Si(110):H (1 H per top Si), etch step (*Si)(*SiH)2SiH + CF3(g) → (*Si)(*SiH)2Si• + CHF3(g) (CF3• taking H), simulation cell of 1.25 nm² by transition-state theory on r2SCAN+rVV10 (remark: this method missed its lab check on barriers; semilocal DFT tends to lower or remove radicals' barriers) => common logarithm of the rate in s⁻¹ per empty site for crossing the barrier from the gas at 1 Torr and 25 °C 4.1, common logarithm of the rate in s⁻¹ per empty site for crossing the barrier from the gas at 1 Torr and 250 °C 3.4, common logarithm of the rate in s⁻¹ per empty site for crossing the barrier from the gas at 1 Torr and 600 °C 3.2
the reaction Ti(CH3CH(CH3)O)3* → Ti(CH3CH(CH3)O)2* + CH3CH(CH3)O* on N/Ti-terminated TiN(100) by r2SCAN+rVV10//rev-vdW-DF2 (remark: this method puts whole depositions too far uphill) => reaction energy for separately adsorbed reactants and products 0.70 eV
interstitial O in amorphous In-Ga-Zn oxide (In:Ga:Zn = 5:1:3), at a site where it rests at charge 0 as a peroxide ion, with O bonded to Zn at 2.02 Å, Zn at 2.10 Å, In at 2.23 Å, and O bonded to Zn at 2.00 Å, In at 2.31 Å, Fermi level at the conduction band minimum, against ½O2 by HSE06 (remark: a learned potential made the glass; not checked against measurements, and a related check on crystals missed; one site in one model) => formation energy in charge state 0 0.69 eV, formation energy in charge state -2 -1.01 eV
gas-phase dissociative electron attachment e⁻ + MoO(OMe)2 → MoO(OMe)⁻ + OCH3 by B2GP-PLYP-D3(BJ)//ωB97X-D3(BJ) (remark: not checked against measurements; a ground state's spin is unsure) => thermochemical threshold at 0 K 3.09 eV